Task: estimate the GGA-PBEsol result for CoSi₂ (Fm3̄m) (fluorite-type structure, in uniaxial strain normal to (111), lateral lattice held) (remark: not checked against measurements; in r2SCAN an instability sets in before the peak).
Answer: σ_ideal (uniaxial strain, first true-stress peak) 33.4 GPa and critical engineering strain εc at peak tensile stress 24 %

Q: What does RPBE give for NbLiO₃ (R3c) (LiNbO₃ prototype, uniaxial deformation normal to the (101̄0) plane, zero transverse strain) (remark: not checked against measurements; the functionals may not fail in the same way)?
A: The σ_ideal (uniaxial strain, first true-stress peak) is 4.28 GPa and the critical engineering strain εc at peak tensile stress is 4.5 %.

Q: What does GGA-PBEsol give for W (Im-3m) (in uniaxial strain normal to (110), lateral lattice held) (remark: not checked against measurements; in r2SCAN an instability sets in before the peak)?
A: The σ_ideal (uniaxial strain, first true-stress peak) is 55.6 GPa and the critical engineering strain εc at peak tensile stress is 27 %.

Task: estimate the GGA-PBEsol result for TaLiO₃ (R3c) (LiNbO₃ prototype, uniaxial deformation normal to the (0001) plane, zero transverse strain) (remark: not checked against measurements; in r2SCAN an instability sets in before the peak).
Answer: σ_ideal (uniaxial strain, first true-stress peak) 30.6 GPa and critical engineering strain εc at peak tensile stress 21 %